Simulation summary

Calculations on substitutional nitrogen (N_O) near the interface in an amorphous SiO₂-on-InGaZnO₄ stack, both layers amorphous (3.0 Å into the amorphous InGaZnO4 from interface 1, at a site bonded to 1 Ga + 1 In + 2 Zn) with r2SCAN (remark: one site in one model; one charge is only metastable; the glass itself may hold the carrier; includes a wider rearrangement of the stack; not converged with the cell's size; an unsure charge correction; its depth differs with its charge; the same calculation in HSE06 missed its lab check) yield an ε(+4/+3) − E_VBM, a-InGaZnO₄ of 1.64 eV and an ε(+3/+2) − E_VBM, a-InGaZnO₄ of 1.57 eV.